Computed values

Ga2TeS, neutral antisite S on the Te sublattice (STe) in a sheet, 32-atom cell by N12 (remark: doubtful) => electron affinity (EA) 4.01 eV